DFT results

[r²SCAN+rVV10] oxygen vacancy near the a-La2O3/a-SiO2 interface, 1.2 Å into the amorphous SiO2 from interface 1, total charge 0, reaction: Si-Si + HF → Si-F + H-Si (remark: one path at one site in one model; may include a change elsewhere in the stack; the products have a lower arrangement; not checked against measurements): final-state energy relative to the isolated neutral site and gas-phase HF = -1.90 eV